{"formula": "decomposition of SiH₂Cl₂* to SiH₂Cl* + Cl* on Ni/Si-terminated NiSi(111) preloaded with 1.9 (EtCp)/nm²", "case": "surface cell area 1.54 nm²", "xc": "RPBE//rev-vdW-DF2", "remark": "not checked against measurements; an adsorbed state may be short-lived", "reaction energy (each species adsorbed separately) [eV]": -1.44}
{"formula": "clean iridium (111) surface", "case": "reaction MoCl4* → MoCl3* + Cl* (further dissociation; following MoCl5 → MoCl4* + Cl*; the grafted Mo is bonded to four Ir of the surface), 1.02 nm² surface cell", "xc": "rev-vdW-DF2//r2SCAN+rVV10", "remark": "not checked against measurements", "reaction energy [eV]": 0.02}